First-principles data

monoclinic Mn5C2 (C2/c) / BLYP / calculated bandgap energy 0.00 eV
2H-MoTe2, [1-100], [0001] shear strain component = +2.25% / rVV10 / strain energy 0.675 meV/atom / shear stress τ 0.359 GPa